DFT results

| Compound | Space group | Case | Method | Calculated bandgap energy [eV] | experiment |
|---|---|---|---|---|---|
| niobium diphosphide(110) surface | C2/m | 6.0 Å film | HSE06 hybrid DFT | 0.0 | - |
| chlorargyrite (silver chloride) | - | (001) facet, 10.9 Å film | r2SCAN meta-GGA | 1.6 | bulk AgCl (face-centred cubic, Fm-3m): band gap 3.3 eV |